According to PBE+U, CuZrTeO₆ (space group P4₂nm) has a net magnetic moment of 0.1 μB/atom.
According to HSE06@PBE, rhombohedral perovskite BiAlO₃ (started as R3c) has a theoretical smallest direct gap of 4.048 eV.
At the DFT (r2SCAN) level, TiRu3Al6 (space group Amm2) (at 5 GPa) shows a longest distance from Al to its first shell of neighbours of 3.076 Å and a change in volume of -2.737 %.
At the DFT (PBEsol) level, ZnLa₂O₄ (space group I4/mmm) (+1.12% shear strain between [110] and [001]) shows an energy relative to the unstrained cell of 0.260 meV/atom and a shear stress of 0.570 GPa.
According to DFT (LDA), MgHfOs₂C₄ (space group P4mm) has a density of states within about 0.2 eV of the Fermi level of 0.498 states/eV per atom.
According to DFT (PBE), Cs₄TiGeCl₁₂ (space group R3̄m) (at 4 GPa) has a lattice constant a of 6.942 Å, a lattice constant c of 33.98 Å, a density of 3.784 g/cm³, a mean distance to the nearest neighbour of 2.585 Å, a shortest distance from Cl to its first shell of neighbours of 2.320 Å and a longest distance from Cl to its first shell of neighbours of 2.346 Å.
At the DFT (PBEsol) level, GaB₄P₅ (space group Cm) (+2.4% biaxial strain in the (001) plane) shows a theoretical band gap of 0.4 eV.
According to DFT (LDA), Ge₂SSe (space group Pmn2₁) has a hole mass (harmonic mean over directions) of 0.351 m_e.
At the MACE-MPA-0+D3(BJ) (machine-learned potential) level, In2Ga2AlSb5 (space group R3m) shows a bulk modulus of 50 GPa.
According to DFT (PBEsol), CdZn₂O₃ (space group Cm) (+2.25% shear strain between [100] and [010]) has an energy relative to the unstrained cell of 0.555 meV/atom and a shear stress of 0.595 GPa.
At the PET-MAD-S 1.6 (machine-learned potential) level, HfNbCN (space group P6̄m2) shows a bulk modulus of 190 GPa.
At the DFT (PBEsol) level, CdRh₂O₄ (space group Fd3̄m) (on the lattice of ZnRh2O4) (remark: without LO-TO splitting) shows a highest zone-center phonon frequency of 699 cm-1.
At the RPBE+U level, Na₂NiTiO₄ (space group P2/m) (+1.5% biaxial strain in the (100) plane, other dimensions held) shows a largest spin moment on one atom of 1.798 μB.
According to DFT (PBE), GeSi3O8 (space group Cmmm) (+0.8% biaxial strain in the (001) plane) has a hole mass (harmonic mean over directions) of 1.299 m_e.
According to DFT (PBE), Er4Ni9In13 (space group P-6m2) has a lattice constant a of 11.83 Å and a lattice constant c of 4.186 Å.
According to rVV10, SnGeSbGaTe₅ (space group P3m1) has a formation energy of -0.2 eV/atom.